Compound, Symmetry, Case, Functional, Remark, Result
cubic GaAs, -, "arsenic monovacancy next to nitrogen at the arsenic position, total magnetic moment 1 μB for q = 0 and 0 μB for q = -1, metastable configuration at q = 0", DFT-r2SCAN, one charge is never the lowest (negative U), mass-weighted displacement ΔQ between the charge states (0/-1) 10.26 amu^½ Å; largest displacement of an atom between the charge states (0/-1) 0.93 Å
monoclinic HfO2, P21/c, "Mg on Hf's site next to a vacancy of O, on the O site with 3 Hf neighbours at a mean 2.08 Å, net spin 0 μB at charge 0 and 1 μB at charge -1, in a metastable form at charge 0", DD-r²SCAN, -, mass-weighted displacement ΔQ between the charge states (0/-1) 3.32 amu^½ Å; largest displacement of an atom between the charge states (0/-1) 0.16 Å
alpha-quartz SiO2, P3221, "C on O's site next to interstitial Li, net spin 2 μB at charge +1 and 1 μB at charge 0, in a metastable form at charge 0", HISS, the pair isn't bound at some charges, mass-weighted displacement ΔQ between the charge states (+1/0) 1.86 amu^½ Å; largest displacement of an atom between the charge states (+1/0) 0.23 Å
indium gallium zinc oxide InGaZnO4, P2/m, "zinc monovacancy next to nitrogen at the oxygen position, ordered-cation cell, O site, neighbours 2 Ga + 2 Zn, d_avg = 2.03 Å, M = 0 μB (q = -1), M = 1 μB (q = -2), metastable at q = -1", DFT-r2SCAN, one charge is never the lowest (negative U); a lower electronic state was found, mass-weighted displacement ΔQ between the charge states (-1/-2) 1.56 amu^½ Å; largest displacement of an atom between the charge states (-1/-2) 0.09 Å
vacant O site near the interface of orthorhombic-phase HfO2(100) on amorphous SiO2, -, "at a depth of 4.4 Å in amorphous SiO2 from interface 1, 2-fold coordinated by Si", DFT-HSE06, one site in one model; not converged with the cell's size; this method missed its lab check; includes rebonding, mass-weighted displacement ΔQ between the charge states (+2/0) 20.5 amu^½ Å
wurtzite GaN, P63mc, "Mg on Ga's site next to a vacancy of N, net spin 1 μB at charge +1 and 0 μB at charge 0", DD-r²SCAN, one charge is never the lowest (negative U), mass-weighted displacement ΔQ between the charge states (+1/0) 3.61 amu^½ Å; largest displacement of an atom between the charge states (+1/0) 0.26 Å
HfZrO4, Pc, "S on O's site, on the O site with 2 Hf + 1 Zr neighbours at a mean 2.11 Å, net spin 0 μB at charge +2 and 1 μB at charge +1, in a metastable form at charge +1", DFT-r2SCAN, one charge is never the lowest (negative U), mass-weighted displacement ΔQ between the charge states (+2/+1) 6.08 amu^½ Å; largest displacement of an atom between the charge states (+2/+1) 0.70 Å